Calculated properties

| crystal | system | method | remark | infrared intensity per cell for polarization perpendicular to the surface [km/mol] |
|---|---|---|---|---|
| (101)-oriented alpha-cristobalite SiO2 with 4.9 Q3 Si-OH surface sites per nm² | band of the bend of CH bonded to two C and Hf (mixed with the C-C stretch of CH bonded to two C and Hf; the 2nd highest in wavenumber of 5 such; 4 modes per cell) at the reacting site after the step O-H* + Hf(MeCp)2Me(OMe) → O-Hf(MeCp)2(OMe)* + CH4, 1.6 nm² surface cell | GGA-PBEsol | not checked against measurements; another conformer than in r2SCAN+rVV10; the product may have lower forms | 35 |